{"formula": "BiSb3Se6", "sg": "#11", "xc": "DD-r2SCANH with spin-orbit coupling", "excess of the least direct gap over the band gap by DD-r2SCANH [eV]": 0.04}